compound & case & theory & remark & result \\
\hline
the 180° domain wall on (11-20) in wurtzite Al0.625Sc0.375N & the armchair inversion boundary, one random arrangement of 240 sites & r2SCAN+rVV10 & - & average aluminum bond length within a domain 1.912 angstrom; average scandium bond length within a domain 2.086 angstrom; l$_{av}$(Al), domain wall 1.909 angstrom; l$_{av}$(Sc), domain wall 2.100 angstrom \\
Al-doped rutile TiO$_{2}$ with 2 Al replacing Ti and 1 O vacancy per 8 formula units & lowest-energy arrangement considered, (101) film with in-plane lattice parameters fixed to those of MoO$_{2}$, SG P1 & r2SCAN+rVV10 & not checked against measurements & average bond length at the Al sites 1.897 angstrom; minimum first-shell bond length R$_{min}$ of Al 1.775 angstrom; effective coordination number of Al 5.2; largest Al displacement magnitude u$_{max}$ from ideal positions 0.29 angstrom; average bond length at the Ti sites 1.928 angstrom; minimum first-shell bond length R$_{min}$ of Ti 1.734 angstrom \\
the 180° domain wall on (21-30) in wurtzite Al0.630Sc0.370N & an IDB* with a kink every 2½ cells, whose step moves those kinks, one random arrangement of 216 sites & r2SCAN+rVV10 & - & average aluminum bond length within a domain 1.915 angstrom; average scandium bond length within a domain 2.075 angstrom; l$_{av}$(Al), domain wall 1.918 angstrom; l$_{av}$(Sc), domain wall 2.078 angstrom \\
anatase TiO2 with 2 Al for Ti and 1 O vacancy in 8 formula units & lowest arrangement found, (101) film at 0% biaxial strain, space group P-1 & r2SCAN+rVV10 & not checked against measurements; the anatase cell is partly reconstructed; for one orientation of the dopants & average bond length at the Al sites 1.819 angstrom; minimum first-shell bond length R$_{min}$ of Al 1.778 angstrom; effective coordination number of Al 4.8; largest Al displacement magnitude u$_{max}$ from ideal positions 0.30 angstrom; average bond length at the Ti sites 1.931 angstrom; minimum first-shell bond length R$_{min}$ of Ti 1.778 angstrom \\